According to rev-vdW-DF2//r2SCAN+rVV10, SiH2I2-adsorbed hydroxylated bixbyite Y2O3 (111) surface, 3.1 bridging OH groups/nm² (coverage 0.52 per nm², reacted: split into SiH2 (on O) and 2 × I (on Y), 2 I-Si bonds opened) (remark: not checked against measurements; other products may be lower) has an E_ads for reactive adsorption from the gas phase (negative if exothermic) of -4.41 eV.